Simulation summary

Ca3Cu4Sn7 (space group C2/m) by r2SCAN -> volume 22.4 Å³ per atom
LaPt2Au3 (space group Imm2) by r2SCAN -> volume 19.4 Å³ per atom
orthorhombic KGdF4 by r2SCAN -> volume 14.4 Å³ per atom
tetragonal MgAg4Al2 (space group I4/mmm) by r2SCAN -> volume 18.0 Å³ per atom